DFT results

Compound	Symmetry	System	Method	Remark	ω$_{max}$(Γ) [cm^-1]
Zn$_{2}$TiSi	P4/mmm	+2% equibiaxial strain in (001)	SOGGA	without LO-TO splitting	321